DFT results

HSE06 hybrid DFT gives Mg2Sc3MnS8 (R-3m) a magnetic moment per atom of 0.29 μ_B/atom. DFT (PBEsol) predicts that TaNi7 (Fm-3m) (using the CrNi7 cell parameters) has a magnetic moment per atom of 0.08 μ_B/atom. MS-B86bl gives Fe4Ni2GaPb (P-4m2) a magnetic moment per atom of 1.27 μ_B/atom. r2SCAN+SOC gives Fe3Sn2Ge (P6/mmm) (magnetic configuration: parallel) a magnetic moment per atom of 1.11 μ_B/atom. TPSS predicts that Sr2FeTaO6 (P4/mmm) has a magnetic moment per atom of 0.39 μ_B/atom. DFT-LDA predicts that K3CeSb2S8 (P21/c) has a magnetic moment per atom of 0.07 μ_B/atom. HSE06 hybrid DFT predicts that wolframite-type NiMoO4 (P2/c) (at 10 GPa) has a magnetic moment per atom of 0.33 μ_B/atom. r2SCAN+D3(BJ) predicts that Mo4ReS9Te (Cm) ((001) biaxial strain, ε = -1.6%) has a magnetic moment per atom of 0.05 μ_B/atom. DFT (PBEsol) gives VAu4 (C2/m) (-2.4% biaxial strain in the (001) plane) a magnetic moment per atom of 0.00 μ_B/atom. Experimentally, unstrained VAu4 (I4/m) has a saturation moment per atom of 0.2 μB (0 K, approximate value, ordered alloy). r2SCAN meta-GGA gives FeNi9Zn2 (P4/mmm) a magnetic moment per atom of 0.64 μ_B/atom. PBEsol+SOC gives Ce2AgAuSi2 (P3m1) a magnetic moment per atom of 0.30 μ_B/atom. r2SCAN meta-GGA gives Mn3WO6 (R-3) (-1% uniaxial strain along [11-20]) (remark: not the ground state) a magnetic moment per atom of 1.50 μ_B/atom.